Computed values

Within hybrid DFT (HSE06), a neutral H interstitial in AgBiW2O8 [I-4] (24-atom cell, from the pure elements) (remark: doubtful: it includes the strain energy of another functional's geometry) is found to have an E_f of 1.05 eV. A neutral scandium vacancy defect (v(Sc)) (next to 8 Mg and 6 Sc) in Sc4Mg5Ca [P4/mmm, tetragonal] (pure-element reservoirs, 40-atom supercell) was studied in DFT-PBEsol, where its E_f equals 1.49 eV. Within optB88-vdW, a neutral C interstitial in ScPd5Te [P4/mmm] (28-atom cell, from the pure elements) (remark: doubtful: it includes the strain energy of another functional's geometry) is found to have an E_f of 3.25 eV. A neutral bismuth vacancy defect (v(Bi)) in Rh2AsBi [P21/c, monoclinic] (pure-element reservoirs, 32-atom supercell) was studied in hybrid DFT (HSE06) (remark: doubtful: it includes the strain energy of another functional's geometry), where its E_f equals 2.10 eV. Within DFT-PBEsol, a neutral manganese-on-cobalt antisite defect (Mn(Co)) in Co3MnSe4 [P-43m, cubic] (pure-element reservoirs, 32-atom supercell) is found to have an E_f of 0.18 eV. Within DFT (LDA), a neutral O vacancy (next to 1 Mo) in TiV2MoO10 [P4] (28-atom cell, from the pure elements) (remark: doubtful: it includes the strain energy of another functional's geometry) is found to have an E_f of 4.40 eV. A neutral ruthenium-on-zinc antisite defect (Ru(Zn)) in Zn4Cu3Ru [P4/mmm, tetragonal] (pure-element reservoirs, 32-atom supercell) was studied in MACE-MPA-0 (machine-learned potential), where its E_f equals 0.97 eV. Within DFT-PBEsol, a neutral germanium-on-copper antisite defect (Ge(Cu)) (4-fold site) in GaCu3Y2Ge4 [P-4m2, tetragonal] (pure-element reservoirs, 30-atom supercell) is found to have an E_f of 1.91 eV. A neutral magnesium vacancy defect (v(Mg)) (site 2 of 2) in TiMg7H16 [Fm-3m, cubic] (pure-element reservoirs, 24-atom supercell) was studied in hybrid DFT (HSE06) (remark: doubtful: it includes the strain energy of another functional's geometry), where its E_f equals 2.16 eV. Within DFT-PBEsol, a neutral antimony-on-phosphorus antisite defect (Sb(P)) in Ga5PSb4 [I-4, tetragonal] (pure-element reservoirs, 40-atom supercell) is found to have an E_f of 0.58 eV. Within AM05, the neutral sulfur self-interstitial (S(i)) in Mg2OS [Pmmn, orthorhombic] (pure-element reservoirs, 32-atom supercell) (remark: doubtful: it includes the strain energy of another functional's geometry) is found to have an E_f of 2.49 eV. Within DFT-PBEsol, a neutral germanium vacancy defect (v(Ge)) in Sn3AuCa3Ge2 [P31m, trigonal] (pure-element reservoirs, 27-atom supercell) is found to have an E_f of 0.69 eV. Within SevenNet-0 (machine-learned potential), a neutral B interstitial in CoNi7 [Fm-3m] (32-atom cell, Ni-rich) is found to have an E_f of -0.22 eV. Within hybrid DFT (HSE06), the neutral lithium interstitial (Li(i)) in Sn4Ge3 [P1, triclinic] (supercell of 28 atoms, under germanium-rich conditions) (remark: doubtful: it includes the strain energy of another functional's geometry) is found to have an E_f of -0.22 eV. A neutral chlorine vacancy defect (v(Cl)) (2-fold site) in AgCs2Cl7 [C2/m, monoclinic] (pure-element reservoirs, 30-atom supercell) was studied in r²SCAN+D3(BJ) (remark: doubtful: it includes the strain energy of another functional's geometry), where its E_f equals 0.94 eV. Within DFT (r2SCAN), a neutral antimony vacancy defect (v(Sb)) in USbTe [P4/nmm, tetragonal] (pure-element reservoirs, 24-atom supercell) (remark: doubtful: it includes the strain energy of another functional's geometry) is found to have an E_f of 1.23 eV. A neutral gallium-on-aluminum antisite defect (Ga(Al)) (next to 2 Al and 10 Ga) in Al3Ga7 [P-1, triclinic] (supercell of 30 atoms, under gallium-rich conditions) was studied in vdW-DF2 (remark: doubtful: it includes the strain energy of another functional's geometry), where its E_f equals 0.97 eV. The neutral bismuth self-interstitial (Bi(i)) in BiAgPd6 [P4/mmm, tetragonal] (pure-element reservoirs, 32-atom supercell) was studied in PET-OMat-S (machine-learned potential), where its E_f equals 2.97 eV. A neutral phosphorus-on-sulfur antisite defect (P(S)) in UPS [P4/nmm, tetragonal] (pure-element reservoirs, 24-atom supercell) was studied in DFT (LDA) (remark: doubtful: it includes the strain energy of another functional's geometry), where its E_f equals 1.25 eV. A neutral molybdenum vacancy defect (Va(Mo)) (site 1 of 2) in TaMo2VS8 [Pmm2, orthorhombic] (pure-element reservoirs, 24-atom supercell) was studied in PET-OMat-S (machine-learned potential) (remark: doubtful: it includes the strain energy of another functional's geometry), where its E_f equals 4.99 eV. A neutral vanadium vacancy defect (Va(V)) (next to 8 Pd and 4 V) in Pd5V3 [Cmmm, orthorhombic] (supercell of 32 atoms, under vanadium-rich conditions) was studied in DFT (r2SCAN) (remark: doubtful: the cells may be in different spin or electronic states, so their differences needn't come from the stated change), where its E_f equals 0.45 eV. A neutral zinc vacancy defect (v(Zn)) (next to 2 S and 2 Te) in Zn2Cd3S4Te [Imm2, orthorhombic] (pure-element reservoirs, 30-atom supercell) was studied in PET-OMAD-S (machine-learned potential), where its E_f equals 2.20 eV. A neutral nickel vacancy defect (v(Ni)) in AuNiPt4 [P4/mmm, tetragonal] (pure-element reservoirs, 24-atom supercell) was studied in DFT (r2SCAN) (remark: doubtful), where its E_f equals 1.40 eV. Within DFT-PBEsol, a neutral Sn vacancy in SrAu4Sn [F-43m] (24-atom cell, from the pure elements) (remark: doubtful) is found to have an E_f of 0.59 eV. A neutral barium vacancy defect (v(Ba)) in HfYBa2O6 [Fm-3m, cubic] (pure-element reservoirs, 40-atom supercell) was studied in r²SCAN+rVV10, where its E_f equals 9.79 eV. Within N12, a neutral niobium vacancy defect (v(Nb)) (site 2 of 3) in PtNb7 [R-3m, rhombohedral] (supercell of 32 atoms, under platinum-rich conditions) (remark: doubtful: it includes the strain energy of another functional's geometry) is found to have an E_f of 2.66 eV. A neutral Ti-on-Zr antisite in Zr2Ti3N5 [Immm] (50-atom cell, from the pure elements) was studied in DFT (r2SCAN), where its E_f equals -0.12 eV. Within DFT-PBEsol, a neutral Fr vacancy in Fr2AsCl5 [I4mm] (32-atom cell, from the pure elements) is found to have an E_f of 4.59 eV. A neutral sulfur vacancy defect (v(S)) (site 2 of 2) in Cd5S2Se3 [Cm, monoclinic] (pure-element reservoirs, 30-atom supercell) was studied in DFT (LDA), where its E_f equals 2.83 eV. A neutral iron-on-rhodium antisite defect (Fe(Rh)) in RhFe7 [Im-3m, cubic] (supercell of 32 atoms, under rhodium-rich conditions) was studied in DFT (r2SCAN), where its E_f equals 0.66 eV. Within DFT (r2SCAN), a neutral iron vacancy defect (v(Fe)) in Ga2CuIr2FeHf2 [P-4m2, tetragonal] (pure-element reservoirs, 32-atom supercell) is found to have an E_f of -0.48 eV. A neutral Pd vacancy in Mg3YPd4 [P4/mmm] (32-atom cell, from the pure elements) was studied in hybrid DFT (HSE06) (remark: doubtful: it includes the strain energy of another functional's geometry), where its E_f equals 1.88 eV.